Simulation summary

DFT (PBE) run on Gd4LuSc3O12 (P-1) finished: net magnetic moment = 1.40 μB/atom